Computed values

Within r2SCAN+rVV10, a regular Si-O bond near the interface of HfSiO4 on Si(001) (0.1 Å into the Si from interface 1, the upper (001) face of Si against HfSiO4, total charge 0, reaction: among the atoms of Si-O + H2O, a step that breaks O-H and forms Si-O and O-H) (remark: one path at one site in one model; a more direct path may be much lower; not checked against measurements) is found to have a transition-state energy relative to the isolated neutral site and gas-phase H2O of 1.24 eV. Within HISS, an O vacancy near the interface of HfO2/SiO2 on Si0.75Ge0.25(001) strained to Si (2.6 Å into the amorphous SiO2 from interface 1, the upper (001) face of Si0.75Ge0.25 against SiO2, total charge 0, reaction: among the atoms of Si-Si + H2O, a step that breaks Si-H and O-H and forms Si-H and O-H) (remark: one path at one site in one model; a more direct path may be much lower; not checked against measurements) is found to have a transition-state energy relative to the isolated neutral site and gas-phase H2O of 0.25 eV.